Calculations on W5Si3 (space group C2/c, #15) with r²SCAN yield a DOS near E_F (about ±0.4 eV) of 0.558 states/eV per atom. With r2SCAN+SOC, we obtain for a Cl-on-S substitution (next to 3 Al and 1 Zn) in ZnAl5S8 (space group F-43m, #216) (sublattice concentration 1/32) a substitution energy of 0.79 eV. Calculations on CoPd3 (space group I4/mmm, #139) with HSE yield a calculated energy band gap of 0.00 eV. Calculations on Hf2ZrCo3 (space group P4/mmm) with PBEsol+DMFT yield a largest lasting magnetic moment of any d shell in the paramagnetic regime of 0.581 μ_B and a max. d-shell μ_inst of 1.524 μ_B.